Calculations on iridium incorporated on the aluminum sublattice in α-Al2O3 (R-3c) (charge +1, spin 1/2, about C3 symmetry, nucleus: O with 4 Al at 1.85 to 1.97 Å, 4.38 Å from the atom with the most spin, mean of 3 alike) with PBEsol on HSE06 geometries yield a ¹⁷O Fermi contact term of -1.58 MHz, an anisotropic ¹⁷O hyperfine coupling constant b (A∥ = a + 2b) of -0.76 MHz, an eQV_zz/h at the ¹⁷O nucleus of 2.21 MHz and a net unpaired spin inside the atomic Voronoi polyhedron of 0.004 electrons. With DD-PBE0 on HSE06 geometries, we obtain for scandium incorporated on the hafnium sublattice complexed with carbon incorporated on the oxygen sublattice in ferroelectric orthorhombic HfO2 (charge 0, spin 1/2, on the O site with 3 Hf at a mean 2.10 Å, about C1 symmetry, nucleus: O with 3 Hf at 2.04 to 2.12 Å, 2.65 Å from the atom with the most spin) (remark: this charge is never the stable one; the electron may be partly the host's own) a ¹⁷O Fermi contact term of -10.3 MHz, an anisotropic ¹⁷O hyperfine coupling constant b (A∥ = a + 2b) of -4.12 MHz, an eQV_zz/h at the ¹⁷O nucleus of 1.74 MHz and a net unpaired spin inside the atomic Voronoi polyhedron of 0.029 electrons. With r2SCAN on HSE06 geometries, we obtain for Os on Zr's site in monoclinic ZrO2 (P21/c) (charge +1, spin 3/2, about C1 symmetry, nucleus: O with 1 Os at 2.04 Å and 3 Zr at 2.23 to 2.52 Å, 2.04 Å from the atom with the most spin) (remark: in a test radical the isotropic part was over 25% off the all-electron value) a ¹⁷O Fermi contact term of -6.44 MHz and an anisotropic ¹⁷O hyperfine coupling constant b (A∥ = a + 2b) of 3.15 MHz. With HSE, we obtain for N on O's site next to Si on Hf's site in HfZrO4 (Pc) (polar orthorhombic phase, Hf and Zr in alternate (001) planes, charge 0, spin 1/2, on the O site with 2 Hf and 1 Zr at a mean 2.11 Å, about C1 symmetry, nucleus: O with 2 Zr at 2.01 to 2.15 Å and 1 Hf at 2.17 Å, 2.91 Å from the atom with the most spin) (remark: this charge is never the stable one) a ¹⁷O Fermi contact term of -6.02 MHz, an anisotropic ¹⁷O hyperfine coupling constant b (A∥ = a + 2b) of -2.75 MHz, a net unpaired spin inside the atomic Voronoi polyhedron of 0.015 electrons, a s contribution to the site's PAW-sphere spin magnetisation of 0.001 electrons and a local p-channel spin population (PAW-sphere projection) of 0.013 electrons.